{"compound": "IrMn6N2Ni", "space_group": "Fm-3m", "method": "SevenNet-l3i5 (machine-learned potential)", "volume per atom [Å³ per atom]": 12}